Calculated properties

With HSE06 hybrid DFT, we obtain for the H$_\text{i}$-Be$_\text{C}$ complex in C (Fd$\bar{3}$m, #227) (total magnetic moment 1 μB for q = 0 and 0 μB for q = -1) a configuration-coordinate difference ΔQ between the q = 0 and q = -1 equilibrium geometries of 0.46 amu^½ Å and a maximum ionic displacement between the 0 and -1 charge states of 0.11 angstrom.
Calculations on an O atom (bonded to 1 Ga and 2 Zn; 2.81 Å from the defect) at an O vacancy holding one H (charge -1; as H on metal; the missing O was bonded to 2 Ga and 1 Zn; nearest metals Ga at 1.9 Å, Zn at 2.1 Å, Ga at 2.6 Å, Zn at 3.0 Å and Zn at 3.1 Å) in amorphous Ga-Zn-O with Ga:Zn = 1:1 with r2SCAN meta-GGA (remark: not checked against measurements; a learned potential made the glass; metals trap two of the electrons; without the cell's charged background, about 0.2 eV higher per unit of positive charge; with the core hole its sign may differ) yield an initial-state O 1s core-level shift (CLS) from the mean O binding energy in the defect-free film of -0.56 eV and an initial-state O 1s core-level shift (CLS) from the same atom's binding energy in the pristine structure of -0.06 eV.
Calculations on the V$_\text{Ca}$ defect in fluorite CaF$_{2}$ (total magnetic moment 1 μB for q = -1 and 0 μB for q = -2) with r2SCAN meta-GGA (remark: such energies were too low in their lab check) yield a vertical photoluminescence energy for electron capture at charge -1 of 3.97 eV and a vertical optical ionization energy, hole to the valence band, initial charge state -1 of 4.06 eV.
Calculations on the V$_\text{Ga}$-P$_\text{N}$ complex in gallium nitride GaN (total magnetic moment 0 μB for q = -1 and 1 μB for q = -2) with HISS (remark: the same atoms are lower as another defect; a lower electronic state was found; such values missed their lab check) yield a FWHM at 0 K of the luminescence from hole capture by a centre of charge -2 of 0.31 eV.
With r2SCAN on r2SCAN+rVV10 geometries, we obtain for a C atom (bonded to 2 H, O and C; one of 4 alike) of intact adsorbed Hf(OEt)4 on amorphous SiO2 with 4.1 Si-CH3 per nm² (coverage 0.34 per nm²) (remark: one small patch, and a learned potential made the glass) a ground-state partial charge on C from Bader analysis of 0.61 e, a Bader charge of C with the core hole (hole charge included) of -0.51 e, an extra electrons in the adsorbate's Bader volumes with the core hole relative to the ground state (overestimate of charge transfer) of 0.06 and a range of initial-state C 1s core-level shifts among like atoms (max − min) of 0.26 eV.
With HSE06 hybrid DFT, we obtain for a Ge dangling bond (backed by two Si and one Ge) with added OH near the interface of SiO2 on relaxed Si0.5Ge0.5(001) (0.5 Å from interface 2 on the Si$_{0.5}$Ge$_{0.5}$ side) (remark: one site in one model; a metastable level; a lower structure may be missing; the passivant doesn't stay bonded at the defect; the defect moves or rebonds away from this site; its rebonding leaves an atom further out short of a bond; its depth differs with its charge; this method missed its lab check) an energy of the -1/-2 transition level relative to the valence-band edge of Si$_{0.5}$Ge$_{0.5}$ of 0.85 eV.
Calculations on iron on the gallium sublattice at the Ga-core Lomer dislocation in gallium arsenide GaAs (F$\bar{4}$3m, #216) (Burgers vector 1/2⟨110⟩, line along ⟨110⟩, glide plane (001), core structure: 5/7 ring, one defect per 16.0 Å of line) with r2SCAN meta-GGA (remark: not checked against measurements; the crystal between the cell's cores is strongly sheared) yield an ε(0/-1) − E$_{VBM}$ in the bulk of 0.48 eV.
Calculations on the zinc indium gallium oxide ZnInGaO$_{4}$ (R3m, #160) (assuming an ordered atomic arrangement) with PBEsol (partly with r2SCAN force constants) + 3- and 4-phonon and isotope scattering (remark: not checked against measurements; the real, disordered material conducts heat much less well) yield a mean inverse phonon lifetime at 1 THz and 300 K of 8.2 ns⁻¹, a mean inverse phonon lifetime at 1.5 THz and 300 K of 23 ns⁻¹, a mean inverse phonon lifetime at 2 THz and 300 K of 40 ns⁻¹, a mean inverse phonon lifetime at 3 THz and 300 K of 130 ns⁻¹ and a mean inverse phonon lifetime at 4 THz and 300 K of 190 ns⁻¹.